{"formula": "KYTe4", "sg": "P4/nbm", "xc": "GGA-PBEsol", "cell volume per atom [Å^3/atom]": 32.9}
{"formula": "tetradymite-type Bi2Te2Se", "sg": "R-3m", "case": "As substituting for Bi, 1 in 14", "xc": "r²SCAN+D3(BJ)", "substitution energy [eV]": 0.86}